DFT results

ordered Ge0.375Si0.625 (space group No. 25), biaxial ε_∥ = +3%, (001) plane by Tersoff (force field) (remark: without LO-TO splitting) -> highest optical phonon frequency at Γ 487 1/cm